## (0001)-oriented beta-Si3N4 with surface concentrations of 6.0 NH2/nm2 and 6.0 NH/nm2, reaction N-H* + InCp → N-In* + CpH (first ligand exchange), periodic cell with a 1.50 nm² cross section
HSE06-D3(BJ)//r2SCAN+rVV10 with a ωB97M-V cluster correction results
remark: r2SCAN+rVV10 missed its lab check on barriers
activation barrier (from the adsorbed state): 1.32 eV
transition-state energy (relative to the separated reactants): 0.82 eV
reverse barrier (from the adsorbed products): 0.51 eV
overall barrier (largest rise from any state to a later one, desorption included): 1.32 eV